First-principles data

Within HISS+SOC, a (001)-oriented surface of trirutile-type MgBi2O6 (slab thickness = 14.7 Å) is found to have an ionisation energy of 8.61 eV.

A (100)-oriented surface of germanium [No. 136] (H-terminated 11.2 Å slab) was studied in LDA, where its conduction band minimum below the vacuum level equals 3.54 eV.

Within SG4, a (010)-oriented surface of dithallium tritelluride [No. 15] (slab thickness = 9.7 Å) (remark: doubtful: it includes the strain energy of another functional's geometry) is found to have a surface energy γ of 0.23 J m⁻².

Within r2SCAN, Sn2Ge6SeS3Te4 [No. 6] (remark: doubtful) is found to have a harmonic mean of the directional hole effective masses of 0.071 mₑ.

Al-site Cr in MoSi2-type Au2Al [No. 139] (1/9 substitution) was studied in HSE06 (remark: doubtful: it includes the strain energy of another functional's geometry), where its substitution energy E_sub equals 0.49 eV.

Within r2SCAN, a neutral Li vacancy (site 1 of 3) in Li5NbO5 [C2/c] (44-atom cell) is found to have a total spin moment ms of the cell of 1 μB and a max. atomic spin moment ms of 0.241 μB.

A (110)-oriented surface of TiAu2Cu [No. 123] (slab thickness = 8.4 Å) was studied in r2SCAN, where its mean nearest-neighbor separation equals 2.678 Å, its slab thickness between the outermost nuclei equals 6.451 Å and its shortest interatomic contact equals 2.642 Å.

Within HSE06, a (100)-oriented surface of HfWS4 [No. 4] (slab thickness = 11.3 Å) (remark: doubtful) is found to have a conduction band minimum below the vacuum level of 5.19 eV.

Within HSE06, a (11-20)-oriented surface of NaBeP [No. 187] (slab thickness = 3.7 Å) is found to have a surface energy γ of 0.86 J m⁻².

Within v2-sregTM, a (001)-oriented surface of V2Ni3 [No. 63] (slab thickness = 8.2 Å) (remark: doubtful) is found to have a work function of 4.96 eV.

A (110)-oriented surface of BaSr3Zn2 [No. 12] (slab thickness = 12.8 Å) was studied in r2SCAN+D3(BJ)-ATM, where its density of states within about 0.2 eV of the Fermi energy equals 1.163 states/eV per atom.

Within r2SCAN, LaHfSbO6 [No. 149] is found to have an E_form of -3.05 eV per atom.

Within HSE06, the (110) surface of SrAgBi [F-43m] (10.0 Å film) (remark: doubtful: it includes the strain energy of another functional's geometry) is found to have a surface energy γ of 0.46 J m⁻².

A neutral Pd-on-Zn antisite in BaPdZnAl [No. 160] (32 atoms/cell) was studied in r2SCAN, where its density of states within about 0.4 eV of the Fermi energy equals 0.611 states/eV per atom.

Within PBEsol, Nb2MoCo [P4/mmm] is found to have a density of states within about 0.2 eV of the Fermi energy of 0.928 states/eV per atom, a mean magnitude of the group velocity on the Fermi surface of 3.044 10⁵ m/s and a max. atomic spin moment ms of 0.000 μB.

Ca-site La in Ca2MgCu4Si3 [No. 21] (1/6 substitution) was studied in r2SCAN-L, where its density of states within about 0.4 eV of the Fermi energy equals 0.419 states/eV per atom.